Computed values

Crystal	Symmetry	Theory	Result
ScNi2In	Pmma	r2SCAN	field gradient Vzz (Sc) 2.07 ×10²¹ V/m²; field gradient's asymmetry (Sc) 0.39; quadrupole coupling size (Sc) 11.0 MHz; highest NQR line (Sc) 2.32 MHz; field gradient Vzz (In) 5.99 ×10²¹ V/m²; field gradient's asymmetry (In) 0.45
NiRhZn6	Fmmm	r2SCAN	permittivity at 633 nm (ε1) -9.5; permittivity at 633 nm (ε2) 15